Simulation summary

## In2Te3 [Imm2]
HSE06 results
calculated band gap: 0.9 eV
measured: In2Te3 (α, F-43m): band gap 1.1 eV (298 K)

## SrZnBiH [P63mc]
HSE06 results
calculated band gap: 1.0 eV

## K2CrTiN4 [I-4]
PBE results
cell volume per atom: 17 Å³ per atom

## Sr3Cr2Re2O12 [P-4m2]
r²SCAN results
formation energy from the elements: -2.5 eV atom⁻¹

## Na5Rh2RuO8 [C2/m]
r²SCAN results
formation energy from the elements: -1.4 eV atom⁻¹

## ThRhAs [F-43m]
r2SCAN+rVV10 results
calculated band gap: 0.9 eV

## ScNbO3 [Imm2]
r²SCAN results
cell volume per atom: 12 Å³ per atom

## VRuGe [F-43m]
PBEsol results
cell volume per atom: 16 Å³ per atom

## W2Mn3B5 [Amm2]
r²SCAN results
magnetic moment: 0.8 μB per atom

## iron pyroborate [P-1]
r2SCAN+rVV10 results
volumetric mass density: 3.99 g cm⁻³
E_compound − E_competing phases: 79 meV atom⁻¹
E_coh per atom: 6.10 eV atom⁻¹

## CaCu3Ge4O12 [Im-3]
r²SCAN results
volumetric mass density: 6.30 g cm⁻³
E_compound − E_competing phases: 42 meV atom⁻¹
E_coh per atom: 4.81 eV atom⁻¹

## V2OCl2 [I4/mmm]
r²SCAN results
cell volume per atom: 18 Å³ per atom

## CsZnP [P4/nmm]
r2SCAN+rVV10 results
magnetic moment: 0.0 μB per atom

## GeAs2Te4 [R-3m]
r2SCAN+rVV10 results
formation energy from the elements: 0.0 eV atom⁻¹

## K3Mo2O2Cl8 [Fmmm]
r2SCAN+U+rVV10 results
formation energy from the elements: -1.7 eV atom⁻¹

## BaMgSiO4 [P63]
r²SCAN results
formation energy from the elements: -3.2 eV atom⁻¹